First-principles data

crystal & space group & method & n(E ⊥ c) at 589 nm & n$_c$(589 nm) \\
\hline
RaGdFe$_2$O$_5$ (radium gadolinium iron oxide) & P4/mmm, no. 123 & r²SCAN+U shifted to the HSE06 gap & 2.36 & 0.50 \\